DFT results

We ran DFT (r2SCAN) on Ni_i diffusion in Ta [P42/mnm, no. 136] (remark: this method missed its lab check; a lower path may be missing) and found that its maximum saddle-point energy along the path, referenced to the guest atom on a substitutional site is 2.78 eV.
When Be_i diffusion in Nb [Im-3m, no. 229] is calculated with RPBE on r2SCAN geometries (remark: the same calculation in r2SCAN missed its lab check), the maximum saddle-point energy along the path, referenced to the guest atom on a substitutional site is 1.65 eV.